formula; case; method; remark; result
hexagonal magnesium diboride (10-10) on top of tetragonal BaAu2O4(112); -; r2SCAN+rVV10 with HSE06 band edges; this method failed a lab check: a barrier's change between two metals on one substrate; "n-type Schottky barrier height 1.16 eV; p-type Schottky barrier height 1.84 eV"
film of silver(001) on diamond-structured carbon(110); -; r2SCAN+rVV10 with HSE06 band edges; -; n-type Schottky barrier height 3.87 eV
silicon(110)–Nb3Ir interface; -; r2SCAN with HSE06 band edges; this method failed its lab check; "n-type Schottky barrier height 0.41 eV; p-type Schottky barrier height 0.70 eV"
film of rhodium(111) on aluminum fluoride (11−20); -; r2SCAN+rVV10 with HSE06 band edges; -; n-type Schottky barrier height 2.07 eV
amorphous B0.8La0.2O1.5 on GaN; -; r2SCAN with hybrid band edges; "a learned potential made the glass; this method failed a lab check: barrier for electrons"; conduction band offset (barrier for electrons) 3.482 eV
cubic NiMnSb(110) on top of cubic copper niobium selenide (110); -; r2SCAN+rVV10 with HSE06 band edges; this method failed a lab check: a barrier's change between two metals on one substrate; "n-type Schottky barrier height 1.34 eV; p-type Schottky barrier height 0.81 eV"
cubic praseodymium dihydride (110) on top of rhombohedral lanthanum aluminate (10-14); -; r2SCAN+rVV10 with HSE06 band edges; "this method failed a lab check: a barrier's change between two metals on one substrate; 4f levels left out"; "n-type Schottky barrier height 0.67 eV; p-type Schottky barrier height 4.57 eV"
La in place of Ni at the interface of NiSi0.5Ge0.5(10-1) on Si0.5Ge0.5(111); 1.88×10¹⁴ per cm²; HSE; "another sort of site lies lower; a lone dopant may differ; an idealized interface; the same calculation in r2SCAN failed its lab check"; "electron Schottky barrier height 0.49 eV; barrier height for hole injection from the contact 0.43 eV"